With LDA, we obtain for neutral antisite In on the Cu sublattice (InCu) in copper silver indium sulfide CuAgIn₂S₄ in P-4m2 (32-site supercell) a theoretical E_LUMO − E_HOMO of 0.000 eV.
Calculations on neutral antisite Mn on the In sublattice (MnIn) in spinel In₂MnO₄ (28-site supercell) with PBEsol (remark: doubtful: the moment doesn't fit the electron count, so bands are partly filled on this k-mesh) yield a theoretical E_LUMO − E_HOMO of 0.000 eV.